Computed values

NiAl(110) (clean surface), surface Al atom (bonded to 6 Ni and 4 Al, and to I of the adsorbate; 0.1 Å below the adsorbate-free surface's top heavy atom) beside reacted HI (split into I (on Al and Ni) and H (on Ni)), coverage 1.08 per nm² by r2SCAN on r2SCAN+rVV10 geometries (remark: other products may be lower) → Al Bader charge (ground state) 1.77 e, Bader charge of Al with the core hole (hole charge included) 0.19 e
quartz (SiO2) [P3221, trigonal], silicon–oxygen divacancy, charge -2, atom: O with 1 Si at 1.54 Å, 1.8 Å from the defect by r2SCAN ΔSCF (remark: such values missed their lab check) → O 1s binding energy shift with respect to the pristine bulk -5.47 eV, initial-state O 1s binding-energy shift with respect to the pristine crystal -4.85 eV, core-hole screening component of the oxygen 1s XPS chemical shift vs. the defect-free crystal -0.62 eV
AsH3 adsorbed on bare Cu(111), coverage 1.14 per nm², intact by rev-vdW-DF2 → shortest As_ads–Cu_surf bond distance 2.41 Å
one Cs atom on an ideal, vacancy-free hexagonal bilayer SiO2 film (free-standing) by rev-vdW-DF2 on r2SCAN+rVV10 geometries (remark: not checked against measurements) → penetration barrier through the sheet from the landing site 2.94 eV
Mo on Al's site in a stack of amorphous Al2O3 between Mo(110) electrodes, 2.3 Å from the electrode's outer plane at interface 1, at a site bonded to 4 O, 8.9×10¹³ per cm² by r²SCAN (remark: one site in one model; the defect moves or rebonds away from this site; includes another atom's leaving its site) → Bader charge transfer from defect to electrode, in electrons gained by the electrode 0.10, shortest interatomic distance from the Mo atom to a bonded neighbor, O 1.86 Å, molybdenum Bader charge 1.57 e
SiH3OC(CH3)(CHC(CH3)(O))* → acac* + SiH3* on the Si-terminated PtSi(011) surface (b < a < c), acac: acetylacetonate by rev-vdW-DF2 (remark: this method missed its lab check; a lower, chelated state may have been missed; the saddle is mainly another motion than the bond's breaking) → E_a from the adsorbed reactant 1.14 eV
Al(CH3)F(a) → Al(CH3)(a) + F(a) on CoAl(110)-Al/Co by optB88-vdW//rev-vdW-DF2 (remark: this method puts whole depositions too far uphill) → ΔE_r (each adsorbed species calculated separately) 0.55 eV
cubic Nb [Im-3m, cubic], self-supporting film (orientation (111), thickness 2.97 nm), 31 atomic layers, 300 K, current along [10-1], by projection on atomic spheres by r²SCAN (remark: a slightly lower magnetic state may exist) → fraction of the ballistic conductance carried by layer 13 from the top 3.5 %, fraction of the ballistic conductance carried by layer 14 from the top 3.7 %, fraction of the ballistic conductance carried by layer 15 from the top 3.7 %, fraction of the ballistic conductance carried by layer 16 from the top 3.7 %